MgCd3Te4 in C2/m was studied in OFR2, where its density of states within about 0.2 eV of the Fermi level equals 0.315 states/eV per atom.